Computed values

Q: What does RPBE give for rhombohedral GaO3Y in R-3, #148 (R-3 site ordering, fraction of unlike pairs = 43%) (remark: doubtful: it includes the strain energy of another functional's geometry)?
A: The energy relative to the R32 ordering with 71% unlike pairs is 24.36 meV atom⁻¹.

Task: estimate the MACE-MPA-0+D3(BJ) (machine-learned potential) result for rhombohedral AlGaO3 in R32, #155 (R32 site ordering, fraction of unlike pairs = 29%).
Answer: energy relative to the R32 ordering with 71% unlike pairs 1.470 meV atom⁻¹